Q: What does r2SCAN+rVV10 give for the rubidium potassium aluminum phosphide Rb2KAlP2 (Ibam, no. 72)?
A: The electron mass (along a) is 0.21 m_e, the electron mass (along b) is 0.26 m_e and the electron mass (along c) is 0.31 m_e.

Task: estimate the r2SCAN result for copper divanadate (C2/m, no. 12).
Answer: electron mass (at 12° from the normal to the ab plane) 2.2 m_e, electron mass (along b) 2.9 m_e and electron mass (at 12° from a) 4.2 m_e

Q: What does r2SCAN give for the cesium rubidium silver fluoride Cs3Rb4AgF8 (C2/m, no. 12)?
A: The electron mass (at 23° from the normal to the ab plane) is 0.71 m_e and the electron mass (across that direction) is 0.64 m_e.

Task: estimate the r2SCAN+rVV10 result for KAgTiBr6 (P-31c).
Answer: electron mass (in the ab plane) 3.6 m_e and electron mass (along c) 9.2 m_e

Q: What does r2SCAN give for Ra2AgF8 (Immm)?
A: The electron mass (along b) is 37 m_e.

Task: estimate the r2SCAN+rVV10 result for HgAl2Cl8 (C2/c).
Answer: electron mass (along b) 1.1 m_e, electron mass (at 2° from the normal to the bc plane) 1.4 m_e and electron mass (at 2° from c) 1.6 m_e

Task: estimate the r2SCAN+rVV10 result for BaAg2SiTeSe3 (P1).
Answer: electron mass (at 8° from [110]) 0.37 m_e, electron mass (at 19° from the normal to the ab plane) 0.47 m_e and electron mass (at 15° from [1−1−1]) 0.52 m_e

Q: What does r2SCAN+U give for SrNi(SO4)2 (R-3, no. 148)?
A: The electron mass (in the ab plane) is 38 m_e.

Q: What does r2SCAN+rVV10 give for C10H10F6O (P-1, no. 2)?
A: The electron mass (at 4° from a) is 2.8 m_e and the electron mass (at 6° from b) is 12 m_e.

Task: estimate the r2SCAN result for the strontium thulium bismuth oxide Sr2TmBiO6 (R-3, no. 148).
Answer: electron mass (in the ab plane) 0.57 m_e and electron mass (along c) 0.51 m_e

Q: What does r2SCAN give for the ruthenium silicide RuSi2 (Cmce, no. 64)?
A: The electron mass (along b) is 0.83 m_e, the electron mass (along a) is 1.4 m_e and the electron mass (along c) is 2.6 m_e.

Q: What does r2SCAN give for La4B6O15 (C2/c, no. 15)?
A: The electron mass (along a) is 3.6 m_e and the electron mass (along b) is 3.6 m_e.